Simulation summary

LAK on r2SCAN geometries gives an O atom (bonded to 3 In; 2.85 Å from the defect) at an O vacancy holding two H (charge 0; as two H on metals; the missing O was bonded to 1 In and 2 Ga; nearest metals Ga at 2.0 Å, Ga at 2.2 Å, In at 2.7 Å, In at 3.4 Å and In at 3.6 Å) in amorphous In-Ga-Zn oxide (In:Ga:Zn = 3:1:1) (remark: such values missed their lab check; a learned potential made the glass) an electric quadrupole coupling constant C_Q of the O-17 nucleus of 4.26 MHz. HSE06 on r2SCAN geometries predicts that an O atom (neighbours Ga at 1.90 Å (which has 4 O), Ga at 1.90 Å (4 O), In at 2.08 Å (6 O); 2.56 Å from the defect) at an O vacancy holding one H (charge -1; as H on metal; the missing O was bonded to 1 In and 2 Ga; nearest metals Ga at 1.8 Å, Ga at 2.0 Å, In at 2.4 Å, Ga at 2.8 Å and In at 3.1 Å) in amorphous indium-gallium oxide (2:1 In:Ga) (remark: such values missed their lab check; a learned potential made the glass; it may ionize in a larger cell; metals trap two of the electrons, and in HSE06 such forms are almost never as stable as charge +1) has an electric quadrupole coupling constant C_Q of the O-17 nucleus of 5.23 MHz and an electric field gradient asymmetry parameter of 0.12. HSE06 on r2SCAN geometries predicts that an O atom (bonded to 2 Ga and 1 Zn; 3.41 Å from the defect) at interstitial H (charge -1; as a hydroxyl; nearest metals Zn at 2.3 Å, Ga at 2.5 Å, Ga at 3.1 Å, Zn at 3.4 Å and Ga at 3.4 Å) in amorphous gallium-zinc oxide (2:1 Ga:Zn) (remark: such values missed their lab check; a learned potential made the glass; metals trap two of the electrons) has an electric quadrupole coupling constant C_Q of the O-17 nucleus of 4.45 MHz. LAK on r2SCAN geometries gives an O atom (bonded to 2 In and 1 Ga; to 1 In and 2 Ga without the defect; 2.79 Å from the defect) at interstitial H (charge +1; as a hydroxyl; nearest metals In at 2.6 Å, In at 2.7 Å, In at 2.7 Å, Ga at 2.8 Å and In at 3.0 Å) in amorphous phase of In-Ga-Zn-O with 3:2:1 cation stoichiometry (remark: such values missed their lab check; a learned potential made the glass) an electric quadrupole coupling constant C_Q of the O-17 nucleus of 4.48 MHz. HSE06 on r2SCAN geometries gives an O atom (bonded to 2 Ga; 2.61 Å from the defect) at an O vacancy holding one H (charge +1; as H on metal; the missing O was bonded to 2 Ga and 1 Zn; nearest metals Ga at 1.7 Å, Ga at 2.2 Å, Zn at 2.7 Å, Ga at 2.9 Å and Ga at 3.5 Å) in amorphous phase of In-Ga-Zn-O with 1:4:1 cation stoichiometry (remark: such values missed their lab check; a learned potential made the glass; the sign means little, as η is near 1) an electric quadrupole coupling constant C_Q of the O-17 nucleus of 5.00 MHz. HSE06 on r2SCAN geometries gives an O atom (bonded to 4 Zn; 2.98 Å from the defect) at an O vacancy with one H 3.8 Å away (charge -1; as H on metal; the missing O was bonded to 1 In, 1 Ga and 2 Zn; the metals nearest to the vacant site are Zn at 1.6 Å, In at 1.6 Å, Zn at 2.1 Å, Zn at 2.4 Å and Ga at 2.9 Å) in amorphous phase of In-Ga-Zn-O with 1:1:4 cation stoichiometry (remark: such values missed their lab check; a learned potential made the glass; it may ionize in a larger cell; metals trap two of the electrons, and in HSE06 such forms are almost never as stable as charge +1) an electric quadrupole coupling constant C_Q of the O-17 nucleus of -2.53 MHz. LAK on r2SCAN geometries predicts that an O atom (neighbours In at 2.09 Å (which has 5 O), In at 2.18 Å (5 O), In at 2.25 Å (5 O), In at 2.35 Å (5 O); 2.8 Å from the defect) at interstitial H (charge -1; as H on metal; nearest metals In at 1.9 Å, In at 2.2 Å, Ga at 2.9 Å, Zn at 2.9 Å and In at 3.1 Å) in amorphous phase of In-Ga-Zn-O with 10:1:1 cation stoichiometry (remark: such values missed their lab check; a learned potential made the glass; usually not the lowest form at this charge) has an electric quadrupole coupling constant C_Q of the O-17 nucleus of 1.99 MHz and an electric field gradient asymmetry parameter of 0.73. r2SCAN meta-GGA predicts that an O atom (bonded to 2 In and 1 Ga; 3.13 Å from the defect) at an O vacancy (charge 0; the missing O was bonded to 3 In; nearest metals In at 1.6 Å, In at 2.2 Å, In at 2.6 Å, In at 2.8 Å and Ga at 3.0 Å) in amorphous In-Ga oxide (In:Ga = 3:1) (remark: such values missed their lab check; a learned potential made the glass) has an electric quadrupole coupling constant C_Q of the O-17 nucleus of 6.24 MHz and an electric field gradient asymmetry parameter of 0.14. LAK on r2SCAN geometries gives an O atom (bonded to 2 In and 1 Ga; 3.56 Å from the defect) at interstitial H (charge -1; as H on metal; nearest metals Zn at 1.7 Å, Ga at 2.0 Å, In at 2.2 Å, In at 2.3 Å and Zn at 2.9 Å) in amorphous phase of In-Ga-Zn-O with 2:3:1 cation stoichiometry (remark: such values missed their lab check; a learned potential made the glass; usually not the lowest form at this charge) an electric quadrupole coupling constant C_Q of the O-17 nucleus of 3.41 MHz. LAK on r2SCAN geometries gives an O atom (bonded to 4 In at 2.14 to 2.20 Å) in amorphous In2O3 (defect-free, quenched sample 7) (remark: such values missed their lab check; a learned potential made the glass) an electric quadrupole coupling constant C_Q of the O-17 nucleus of 2.47 MHz. LAK on r2SCAN geometries predicts that an O atom (bonded to 2 In and 2 Zn at 1.92 to 2.28 Å) in amorphous phase of In-Ga-Zn-O with 2:1:3 cation stoichiometry (defect-free, melt-quenched sample 3) (remark: such values missed their lab check; a learned potential made the glass) has an electric quadrupole coupling constant C_Q of the O-17 nucleus of 1.65 MHz. LAK on r2SCAN geometries predicts that an O atom (bonded to 4 In at 2.11 to 2.31 Å) in amorphous In-Ga-Zn oxide (In:Ga:Zn = 4:1:1) (defect-free, quenched sample 6) (remark: such values missed their lab check; a learned potential made the glass) has an electric quadrupole coupling constant C_Q of the O-17 nucleus of 2.03 MHz. r2SCAN meta-GGA gives an O atom (bonded to 1 In, 1 Ga and 1 Zn; 3.48 Å from the defect) at an O vacancy with one H 3.7 Å away (charge -1; as H on metal; the missing O was bonded to 1 In and 2 Zn; the metals nearest to the vacant site are In at 1.7 Å, Zn at 1.8 Å, Zn at 1.9 Å, Zn at 2.5 Å and Zn at 3.2 Å) in low-density a-InGaZnO4 (ρ = 5.24 g/cm³) (remark: such values missed their lab check; a learned potential made the glass; metals trap two of the electrons, and in HSE06 such forms are almost never as stable as charge +1) an electric quadrupole coupling constant C_Q of the O-17 nucleus of 5.55 MHz and an electric field gradient asymmetry parameter of 0.40. r2SCAN meta-GGA predicts that an O atom (bonded to 2 In and 2 Zn; 3.45 Å from the defect) at an O vacancy with one H 3.8 Å away (charge -1; as H on metal; the missing O was bonded to 1 Ga and 2 Zn; the metals nearest to the vacant site are In at 1.6 Å, In at 1.8 Å, Zn at 1.9 Å, Zn at 3.5 Å and In at 3.6 Å) in amorphous phase of In-Ga-Zn-O with 5:1:3 cation stoichiometry (remark: such values missed their lab check; a learned potential made the glass; it may ionize in a larger cell; metals trap two of the electrons, and in HSE06 such forms are almost never as stable as charge +1) has an electric quadrupole coupling constant C_Q of the O-17 nucleus of -2.47 MHz and an electric field gradient asymmetry parameter of 0.60. LAK on r2SCAN geometries predicts that an O atom (bonded to 1 In and 2 Ga; to 1 In and 3 Ga without the defect; 2.12 Å from the defect) at an O vacancy (charge +2; the missing O was bonded to 2 In and 1 Ga; nearest metals In at 1.9 Å, In at 2.3 Å, Ga at 2.6 Å, Ga at 3.1 Å and In at 3.2 Å) in amorphous indium-gallium oxide (1:1 In:Ga) (remark: such values missed their lab check; a learned potential made the glass) has an electric quadrupole coupling constant C_Q of the O-17 nucleus of 4.97 MHz. LAK on r2SCAN geometries gives an O atom (bonded to 3 Ga; 2.89 Å from the defect) at an O vacancy holding one H (charge -1; as H on metal; the missing O was bonded to 3 Ga; nearest metals Ga at 1.9 Å, Ga at 2.1 Å, Ga at 2.4 Å, Ga at 2.7 Å and Ga at 3.4 Å) in amorphous indium-gallium oxide (1:2 In:Ga) (remark: such values missed their lab check; a learned potential made the glass; it may ionize in a larger cell; metals trap two of the electrons, and in HSE06 such forms are almost never as stable as charge +1) an electric quadrupole coupling constant C_Q of the O-17 nucleus of 5.19 MHz. LAK on r2SCAN geometries predicts that an O atom (bonded to 1 In and 2 Zn at 1.86 to 2.10 Å) in amorphous phase of In-Ga-Zn-O with 2:1:2 cation stoichiometry (defect-free, melt-quenched sample 6) (remark: such values missed their lab check; a learned potential made the glass) has an electric quadrupole coupling constant C_Q of the O-17 nucleus of 3.02 MHz. HSE06 on r2SCAN geometries predicts that an O atom (bonded to 2 Ga and 1 Zn; 3.69 Å from the defect) at interstitial H (charge -1; as H on metal; nearest metals Zn at 1.6 Å, Zn at 1.8 Å, Ga at 2.8 Å, Zn at 2.9 Å and Zn at 2.9 Å) in amorphous gallium-zinc oxide (1:1 Ga:Zn) (remark: such values missed their lab check; a learned potential made the glass; usually not the lowest form at this charge) has an electric quadrupole coupling constant C_Q of the O-17 nucleus of 4.20 MHz. HSE06 on r2SCAN geometries gives an O atom (of a hydroxyl; neighbours Zn at 2.06 Å (which has 4 O), Zn at 2.08 Å (4 O), Zn at 2.08 Å (4 O); H at 0.968 Å; 0.97 Å from the defect) at interstitial H (charge -1; as a hydroxyl; nearest metals Zn at 2.4 Å, Zn at 2.6 Å, Zn at 2.6 Å, Zn at 2.6 Å and Zn at 2.7 Å) in amorphous gallium-zinc oxide (1:2 Ga:Zn) (remark: such values missed their lab check; a learned potential made the glass; metals trap two of the electrons, and in HSE06 such forms are almost never as stable as charge +1; includes a lasting rearrangement of the glass) an electric quadrupole coupling constant C_Q of the O-17 nucleus of -6.79 MHz and an electric field gradient asymmetry parameter of 0.52. HSE06 on r2SCAN geometries gives an O atom (bonded to 4 Zn; 2.77 Å from the defect) at interstitial H (charge -1; as H on metal; nearest metals Zn at 1.6 Å, Zn at 1.7 Å, Zn at 2.8 Å, Zn at 3.1 Å and Zn at 3.2 Å) in amorphous indium-zinc oxide (1:3 In:Zn) (remark: such values missed their lab check; a learned potential made the glass; usually not the lowest form at this charge; includes a lasting rearrangement of the glass) an electric quadrupole coupling constant C_Q of the O-17 nucleus of 1.94 MHz. r2SCAN meta-GGA gives an O atom (bonded to 2 In, 1 Ga and 1 Zn; 3.39 Å from the defect) at an O vacancy with one H 2.8 Å away (charge -1; as H on metal; the missing O was bonded to 3 In; the metals nearest to the vacant site are In at 1.9 Å, In at 2.0 Å, In at 2.5 Å, In at 3.1 Å and In at 3.2 Å) in amorphous phase of In-Ga-Zn-O with 4:2:3 cation stoichiometry (remark: such values missed their lab check; a learned potential made the glass; metals trap two of the electrons, and in HSE06 such forms are almost never as stable as charge +1; the sign means little, as η is near 1) an electric quadrupole coupling constant C_Q of the O-17 nucleus of 2.04 MHz and an electric field gradient asymmetry parameter of 0.93. LAK on r2SCAN geometries predicts that an O atom (bonded to 1 In, 1 Ga and 2 Zn at 1.88 to 2.13 Å) in amorphous phase of In-Ga-Zn-O with 1:3:2 cation stoichiometry (defect-free, melt-quenched sample 6) (remark: such values missed their lab check; a learned potential made the glass) has an electric quadrupole coupling constant C_Q of the O-17 nucleus of 1.76 MHz. HSE06 on r2SCAN geometries predicts that an O atom (bonded to 3 Ga; 3.63 Å from the defect) at interstitial H (charge -1; as a hydroxyl; nearest metals Ga at 2.4 Å, Ga at 2.5 Å, Ga at 2.6 Å, Ga at 2.6 Å and Ga at 2.9 Å) in amorphous Ga2O3 (remark: such values missed their lab check; a learned potential made the glass; metals trap two of the electrons; includes a lasting rearrangement of the glass) has an electric quadrupole coupling constant C_Q of the O-17 nucleus of 6.11 MHz. LAK on r2SCAN geometries predicts that an O atom (bonded to 1 In and 2 Ga; 3.18 Å from the defect) at interstitial H (charge +1; as a hydroxyl; nearest metals Ga at 2.5 Å, Ga at 2.6 Å, In at 2.8 Å, Ga at 2.8 Å and Ga at 2.8 Å) in amorphous indium-gallium oxide (1:5 In:Ga) (remark: such values missed their lab check; a learned potential made the glass; includes a lasting rearrangement of the glass) has an electric quadrupole coupling constant C_Q of the O-17 nucleus of 5.01 MHz.